{"compound": "Ag2Mo2O7", "space_group": "P-1", "system": "+1% biaxial strain in the (100) plane", "method": "r²SCAN+rVV10", "strain energy [meV atom⁻¹]": 0.684, "average in-plane stress (tensile positive) [GPa]": 0.935}
{"compound": "MgIrRhAl", "space_group": "#216", "method": "HSE06", "average DOS within approximately ±0.2 eV of the Fermi level [states/eV per atom]": 0.203, "mean Fermi speed [10⁵ m/s]": 11.84}
{"compound": "LiSb₃O₄Br₂", "space_group": "#38", "system": "biaxial ε∥ = +1%, (100) plane", "method": "r2SCAN", "average electron effective mass [mₑ]": 0.56}
{"compound": "Lu₂Cu₂S₅", "space_group": "#84", "method": "optB88-vdW", "remark": "doubtful: it includes the strain energy of another functional's geometry", "ΔEf [eV/atom]": -1.27}
{"compound": "K₂BaPb₂Te₄", "space_group": "#12", "method": "AM05", "harmonic average of the effective mass of holes over crystal directions [mₑ]": 0.473}
{"compound": "GeSc₂S₄", "space_group": "#12", "method": "vdW-DF-cx", "remark": "doubtful", "average electron effective mass [mₑ]": 0.76}
{"compound": "UTi2", "space_group": "Fd-3m", "method": "HSEsol", "average DOS within approximately ±0.2 eV of the Fermi level [states/eV per atom]": 1.193}
{"compound": "NiO", "system": "free-standing 2D crystal, cell parameters taken from SnO", "method": "PBEsol", "work function φ [eV]": 5.01}
{"compound": "Hf₂ZrTiO₈", "space_group": "#12", "system": "+1.5% biaxial strain parallel to (001), zero out-of-plane strain", "method": "HSE06", "calculated electronic band gap [eV]": 4.05}
{"compound": "VMoPd8", "space_group": "P4/m", "system": "on the lattice of VMoNi8", "method": "PBEsol", "average DOS within approximately ±0.2 eV of the Fermi level [states/eV per atom]": 0.675, "G_VRH [GPa]": 226.1, "polycrystalline Young's modulus (Hill) [GPa]": 615.0, "C11 [GPa]": 981.9, "C12 [GPa]": 559.5, "C13 [GPa]": 652.6}
{"compound": "Sr2WTiO6", "space_group": "C2/m", "system": "-1.6% uniaxial strain along [100]", "method": "optB88-vdW", "calculated electronic band gap [eV]": 0.00}
{"compound": "LiOsBr₆", "space_group": "#166", "system": "under 1 GPa pressure", "method": "r2SCAN", "average DOS within approximately ±0.2 eV of the Fermi level [states/eV per atom]": 1.027}
{"compound": "C₁₄H₁₂N₂O₄", "space_group": "#2", "system": "biaxial ε∥ = -0.8%, (001) plane", "method": "PET-OMAD-S+D3(BJ) (machine-learned potential)", "strain energy [meV atom⁻¹]": 0.043, "average in-plane stress (tensile positive) [GPa]": -0.095}
{"compound": "ordered Zr₀.₇₅Ti₀.₂₅O₂", "space_group": "#121", "method": "mBJ", "remark": "doubtful", "average electron effective mass [mₑ]": 3.14}
{"compound": "Cs₂SnF₂Br₂Cl₂", "space_group": "#69", "method": "PET-MAD-S 1.6 (machine-learned potential)", "ΔEf [eV/atom]": -2.09}
{"compound": "BaRhO6Br", "space_group": "P312", "method": "PBEsol", "harmonic average of the effective mass of holes over crystal directions [mₑ]": 1.450, "G_VRH [GPa]": 41.49, "polycrystalline Young's modulus (Hill) [GPa]": 108.8, "C11 [GPa]": 192.0, "C12 [GPa]": 91.50}